Formula, Symmetry, Case, Theory, Remark, Calculated width of the largest electronic gap close to EF [eV]
ordered LiIn0.5Ga0.5Se2, I-4, "neutral Ga-on-Li antisite (GaLi) (site 1 of 2), 40-atom cell", PBE0, doubtful, 2.036